Compound & Symmetry & Case & Method & Remark & Result \\
\hline
InAlAs2 & Amm2 & substitutional lead impurity at the indium site (8-fold site), 1-in-12 replacement & WC & doubtful: it includes the strain energy of another functional's geometry & substitution energy E_sub 0.30 eV \\
rock-salt TiC & Fm-3m & - & WC & - & N(E) within ~0.4 eV of EF 0.164 states/eV per atom \\
SrGeF6 & Fm-3m & (110) surface, 11.9 Å film & HISS & - & calculated bandgap 8.19 eV \\
Hf2Ge & I4/mcm & substitutional beryllium impurity at the germanium site, with 12.5% beryllium & WC & - & N(E) within ~0.4 eV of EF 0.620 states/eV per atom \\
BaRu2Ge2 & Fddd & (100) surface, 7.9 Å film & r2SCAN+SOC & - & work function φ 3.66 eV \\
PtSe4 & - & sheet & HSE & - & CBM depth below vacuum 5.03 eV \\
LaYO3 & C2/m & - & GGA-PBEsol & - & bulk modulus K 132 GPa \\
Mo3CrC4 & Imm2 & - & MACE-MPA-0 (machine-learned potential) & - & bulk modulus K 339 GPa \\
Al2Se2S3 & C2/m & - & SevenNet-0+D3(BJ) (machine-learned potential) & - & ΔHf -0.65 eV atom⁻¹ \\
Ag3Cu (11-20) surface & P-6m2 & 5.6 Å thick layer & PET-OMAD-S (machine-learned potential) & - & specific surface energy 1.22 J m-2 \\
Ga2SeS & P-3m1 & ultrathin sheet, 2-layer-thick film & PBEsol+D3(BJ) & - & calculated bandgap 1.81 eV \\
Hf4AlC2Te (11-20) surface & P-6m2 & 5.0 Å thick layer & optB88-vdW & doubtful: it includes the strain energy of another functional's geometry & specific surface energy 1.98 J m-2 \\
Pd6ZnIn5 & C2/m & (010) surface, 6.8 Å film & BEEF-vdW & doubtful: the k-mesh, or the interpolation on it, may be too coarse & work function φ 4.54 eV \\
CaMgLa2 & P4mm & - & GGA-PBEsol & - & N(E) within ~0.4 eV of EF 1.188 states/eV per atom \\
HfNi11P & C2/m & neutral nickel monovacancy (next to 2 Hf, 9 Ni and 1 P), supercell of 26 atoms & GGA-PBEsol & - & N(E) within ~0.4 eV of EF 1.353 states/eV per atom \\
CuTa2O6 & P-1 & - & r²SCAN & not the ground state & maximum local spin moment 0.704 μ_B \\